Q: What does r2SCAN meta-GGA give for the (110) surface of Cu2HgGeSeS3 in Cm (ending in half a plane of Hg over S, from the bulk band edges)?
A: The CBM depth below vacuum is 4.8 eV.